Simulation summary

trigonal Al3NPAs (space group P3m1, #156), uniaxially strained by -1.5% along [0001] by PBE+D3 -> volume 17.6 Å³ per atom
trigonal Ge2PtS4Se2 (space group P-3m1, #164) by rev-vdW-DF2 -> volume 20.3 Å³ per atom